DFT results

## BaCa₃Se₄ in Imma, No. 74
r2SCAN meta-GGA results
calculated energy gap: 2.44 eV

## AsK₂PSi in Ima2, No. 46, -2.4% uniaxial strain along [001]
GLLB-SC results
calculated energy gap: 2.68 eV

## MgPbSSe in R3m, No. 160, R3m order with 50% unlike pairs
HSE06 hybrid DFT results
calculated energy gap: 1.30 eV

## NbMoNi3Al3 in Pmm2
mBEEF results
calculated energy gap: 0.00 eV